Zn$_{2}$Ag$_{8}$Sc (space group C2/m), (110) slab, 11.9 Å film | r2SCAN+SOC | E$_{vac}$ − E$_{F}$: 4.13 eV
TaYN$_{2}$ (space group Pnma), (010) slab, 8.0 Å film | r2SCAN+SOC | E$_{vac}$ − E$_{F}$: 3.51 eV
Cu3Au-type Cu$_{3}$Pd, (311) slab, 5.5 Å film | HISS (remark: doubtful) | E$_{vac}$ − E$_{F}$: 4.35 eV
GaZnNi$_{4}$Hf$_{2}$, (10-10) slab, about 10 Å thick | DFT-HSE06 | E$_{vac}$ − E$_{F}$: 3.75 eV